We ran HSE06 on monoclinic Y5Nb2O12 (C2/m) and found that its calculated min. direct gap is 1.73 eV.
When monoclinic MgCdBr4 (C2/m) is calculated with HSE06, the calculated min. direct gap is 4.62 eV, the density is 3.85 g cm⁻³ and the E_compound − E_competing phases is 6 meV per atom.
When MgGaGeN3 (Cc) is calculated with HSE06, the calculated min. direct gap is 3.78 eV and the calculated band gap with SOC is 3.78 eV.
When rhombohedral Bi2GeSe4 (R3m) is calculated with HSE06, the calculated min. direct gap is 0.49 eV and the calculated band gap with SOC is 0.00 eV.
When tetragonal Si2BP (I-42d) is calculated with HSE06, the calculated min. direct gap is 0.94 eV.
We ran HSE06 on monoclinic Nd2Sn2O7 (P21/c) (remark: 4f levels left out) and found that its calculated min. direct gap is 3.92 eV. As measured, Nd2Sn2O7 (pyrochlore, Fd-3m) has a band gap of 3.5 eV.
We ran HSE06 on PbSnTe2 (R-3m) and found that its calculated min. direct gap is 0.67 eV and its calculated band gap with SOC is 0.08 eV.
We ran HSE06 on perovskite NaMgF3 (Pnma) and found that its calculated min. direct gap is 9.41 eV.